Computed values

r²SCAN ΔSCF gives amorphous InGaZnO_x (In/Ga/Zn molar ratio 1/2/1) (undefected) (remark: such values missed their lab check; a learned potential made the glass) a change in the mean binding-energy difference O 1s less In 3d (relative to crystalline In2O3, highest of 8 quenched samples) of 0.31 eV, a scatter (1σ) of the change in the mean binding-energy difference O 1s less In 3d (over 8 quenched samples) of 0.08 eV, a change in the mean binding-energy difference O 1s less Zn 2p (relative to crystalline ZnO, mean over 8 quenched samples) of -0.27 eV, a change in the mean binding-energy difference O 1s less Zn 2p (relative to crystalline ZnO, lowest of 8 quenched samples) of -0.36 eV, a change in the mean binding-energy difference O 1s less Zn 2p (relative to crystalline ZnO, highest of 8 quenched samples) of -0.18 eV and a scatter (1σ) of the change in the mean binding-energy difference O 1s less Zn 2p (over 8 quenched samples) of 0.06 eV.